Calculated properties

formula & space group & system & functional & remark & result & experiment \\
\hline
CsBaF3 & R3c, No. 161 & - & DFT (r2SCAN) & - & calculated E_g 6.47 eV & - \\
CsFe2Zn2As3 & P4mm & - & DFT (r2SCAN) & - & volumetric mass density 5.62 g/cm^3; decomposition energy ΔE_d (compound minus competing phases) 40 meV/atom; atomisation energy per atom 3.00 eV/atom & - \\
NaTh3PSe5 & Pmn2_1, No. 31 & - & r²SCAN+rVV10 & - & net spin moment 0.00 μB/atom & - \\
NaGdSe2 & R-3m & - & DFT (r2SCAN) & - & largest atomic magnetic moment 6.99 Bohr magnetons; saturation magnetization 0.00 T; energetic preference for ferromagnetism over the lowest-lying alternative ordering -2 meV per magnetic atom & - \\
NbCo & Pm-3m, No. 221 & - & DFT (r2SCAN) & - & incompressibility 197 GPa & - \\
CaCrSb & P4/nmm & - & r²SCAN+rVV10 & - & net spin moment 0.00 μB/atom & - \\
KLiSi2O5 & Cm, No. 8 & - & DFT (r2SCAN) & - & volumetric mass density 2.51 g/cm^3; decomposition energy ΔE_d (compound minus competing phases) 142 meV/atom; atomisation energy per atom 5.55 eV/atom & - \\
MgZrIn2 & I4/mmm, No. 139 & - & DFT (r2SCAN) & - & volumetric mass density 6.51 g/cm^3; decomposition energy ΔE_d (compound minus competing phases) 97 meV/atom; atomisation energy per atom 3.33 eV/atom; density of states at the Fermi energy 0.49 per eV per atom & - \\
Zr4C3N & Pm-3m & - & DFT (r2SCAN) & - & formation energy -1.28 eV/atom & - \\
CuCr(SO4)3 & R-3, No. 148 & - & DFT (r2SCAN) & - & largest atomic magnetic moment 2.31 Bohr magnetons; saturation magnetization 0.06 T; energetic preference for ferromagnetism over the lowest-lying alternative ordering -81.1 meV per magnetic atom & - \\
Pt5Al2Si & Pbam, No. 55 & - & DFT-PBE & - & incompressibility 191 GPa & - \\
SrPb2P2 & P6_3/mmc, No. 194 & - & r²SCAN+rVV10 & - & mean atomic volume 31.4 Å3/atom & - \\
Cu4NiTiSe4 & C2, No. 5 & - & r²SCAN+rVV10 & - & calculated E_g 0.77 eV & - \\
FrSbS2 & P2_1/c, No. 14 & - & r²SCAN+rVV10 & - & mean atomic volume 37.0 Å3/atom & - \\
NbCoBe4 & Cmmm, No. 65 & - & DFT (r2SCAN) & - & largest atomic magnetic moment 1.23 Bohr magnetons; saturation magnetization 0.00 T; modulus of the electron spin polarization P(E_F) 0.0 %; energetic preference for ferromagnetism over the lowest-lying alternative ordering -2 meV per magnetic atom & - \\
Sr2MnO3Cl & P4/nmm, No. 129 & - & r²SCAN+U & the magnetic order is undecided & net spin moment 0.57 μB/atom & - \\
Ca3ScPd12Ge2 & P21/m & - & DFT (r2SCAN) & - & mean atomic volume 17.5 Å3/atom & - \\
CoS4 & P-1, No. 2 & - & the learned potential PET-OMATPES, at its own relaxed structure and not DFT's & - & equilibrium volume predicted by a machine-learned interatomic potential 22.70 Å3/atom; formation energy from geometry optimization with a machine learning interatomic potential alone -0.216 eV/atom; distance to the convex hull for the structure optimised solely with a machine-learnt potential 57 meV/atom & - \\
Ba2IrO4 & I4/mmm, No. 139 & - & DFT (r2SCAN) & - & mean atomic volume 15.4 Å3/atom & - \\
CsFeO2 & I-42d, No. 122 & double counting: following, kelvin: 600 & PBEsol+DMFT at 600 K & - & spectral weight on magnetic ions normalised to the total at the poorer edge of the DMFT energy gap, assigned 0 if there is no gap or a broad band sets it 48 % & - \\
H2S2 & P21 & - & r²SCAN+D4 & - & formation energy -0.07 eV/atom & - \\
Sr3Mn2N4 & C2 & - & r²SCAN+rVV10 & - & mean atomic volume 15.2 Å3/atom & - \\
Na2CuFe3O8 & C2/m, No. 12 & - & DFT (r2SCAN) & the magnetic order is undecided & net spin moment 0.00 μB/atom & - \\
Zr3Ni3Sb4 & I-43d, No. 220 & - & r²SCAN+rVV10 & - & formation energy -0.74 eV/atom & - \\
Na3TcO4 & Pmn21 & - & DFT (r2SCAN) & - & formation energy -1.75 eV/atom & - \\
SrSeO3 & P2_13, No. 198 & - & DFT-PBE & - & formation energy -1.87 eV/atom & SrSeO3 (phase not stated): formation enthalpy = -250.4 kcal/mol (298 K) \\
UMoC2 & Pnma, No. 62 & - & DFT (r2SCAN) & - & exothermicity of the reaction with ice 2.42 eV per molecule & - \\
NbWO4 & P2_1, No. 4 & - & DFT (r2SCAN) & - & calculated smallest direct band-gap energy E_g,dir 0.35 eV & - \\
BeBrF & P2_1/c, No. 14 & - & r²SCAN+rVV10 & - & barrier height for layer gliding 0.98 meV/Å²; interlayer sliding barrier (at the harder gap if there are two) 0.98 meV/Å² & - \\
LiBrF6 & Fm-3m, No. 225 & - & hybrid DFT (HSE06) & - & calculated E_g 4.99 eV & - \\
Hg4SO4 & P1, No. 1 & - & DFT (r2SCAN) & - & mean atomic volume 20.2 Å3/atom & - \\
YBe2F7 & C2/m, No. 12 & - & DFT (r2SCAN) & - & volumetric mass density 1.98 g/cm^3; decomposition energy ΔE_d (compound minus competing phases) 87 meV/atom; atomisation energy per atom 5.60 eV/atom & - \\